{"compound": "ordered Sn0.5Ge0.5O2", "space_group": "C2/m", "method": "HSE06 hybrid DFT", "calculated electronic band gap [eV]": 4.09}